{"formula": "GeSi2", "sg": "Pm", "xc": "GFN1-xTB (tight binding)", "calculated maximum gap around the Fermi energy [eV]": 0.288, "calculated gap between the highest occupied and lowest unoccupied levels [eV]": 0.288}
{"formula": "Sc2TiSiO7", "sg": "Cm", "xc": "DFT (r2SCAN)", "average volume per atom [A^3/atom]": 12.3}
{"formula": "MoZrCS", "sg": "P-6m2", "xc": "PET-OMAD-S (machine-learned potential)", "c44 [GPa]": 115.5}
{"formula": "ScLaSb(1 0 0) surface", "sg": "I4/mmm", "case": "9.0 Å thick", "xc": "MACE-MPA-0 (machine-learned potential)", "γ_surf [J/m²]": 0.83}
{"formula": "MnAs2O6", "sg": "P-31m", "xc": "DFT (PBE)", "magnetic moment [μB per atom]": 0.56}
{"formula": "ZrHf2S4Se2", "sg": "C2/m", "case": "two-dimensional crystal, 2-layer slab", "xc": "PBE+D3(BJ)", "energy of cleavage [J/m²]": 0.42}
{"formula": "Sn2CuAuNi4", "sg": "R-3m", "case": "Co incorporated on the Ni sublattice (Co(Ni)) (next to 3 Au, 1 Cu, 6 Ni and 4 Sn), Co doping level: 25%", "xc": "DFT (r2SCAN)", "cell parameter a [angstrom]": 4.249, "unit cell dimension c [angstrom]": 20.95, "doped-site bond distance d_avg, averaged over the 14 nearest neighbours [angstrom]": 2.803, "per-atom volume change ΔV/V_0 [%]": -0.434}
{"formula": "K2TlIn", "sg": "F-43m", "case": "(110) surface, 8.7 Å film", "xc": "DFT (PBE)", "mean nearest-neighbour distance [angstrom]": 3.411, "separation of the film's two opposite outermost atomic planes [angstrom]": 9.277, "shortest interatomic distance d_min [angstrom]": 3.207}
{"formula": "Ca2ZnGe3H2", "sg": "Pm", "case": "Rb substituting for Ca (site 1 of 2), 1 in 8", "xc": "DFT (PBEsol)", "remark": "doubtful: it includes the strain energy of another functional's geometry", "substitutional energy [eV]": 2.03}
{"formula": "PtZrSi", "sg": "Pnma", "case": "Ir incorporated on the Pt sublattice (Ir(Pt)), Ir doping level: 12.5%", "xc": "DFT (PBEsol)", "calculated gap between the highest occupied and lowest unoccupied levels [eV]": 0.000}
{"formula": "WTaC", "sg": "P3m1", "case": "neutral Ta-on-W antisite defect (Ta(W)), supercell of 27 atoms", "xc": "r²SCAN+SOC", "mean density of states in a window of roughly ±0.4 eV centred on E_F [states/eV per atom]": 0.337}
{"formula": "wurtzite BN(10-10) surface", "case": "4.4 Å thick", "xc": "DFT (r2SCAN)", "γ_surf [J/m²]": -0.27}
{"formula": "GeSi4(1 0 0) surface", "sg": "C2/m", "case": "H-passivated thin film, t = 16.9 Å", "xc": "DFT (PBE)", "VBM depth below vacuum [eV]": 4.67}
{"formula": "Sn2TiO4", "sg": "P42/mbc", "case": "Bi substituting for Ti, 1 in 4", "xc": "DFT (PBEsol)", "cell parameter a [angstrom]": 8.506, "unit cell dimension c [angstrom]": 6.208, "doped-site bond distance d_avg, averaged over the 6 nearest neighbours [angstrom]": 2.286, "per-atom volume change ΔV/V_0 [%]": 5.740}
{"formula": "Al2NP", "sg": "P3m1", "xc": "PET-OMAD-S (machine-learned potential)", "B_0 [GPa]": 110}
{"formula": "Ge3Si6C(0 1 0) surface", "sg": "Cm", "case": "5.6 Å thick", "xc": "PET-OMat-S (machine-learned potential)", "γ_surf [J/m²]": 1.18}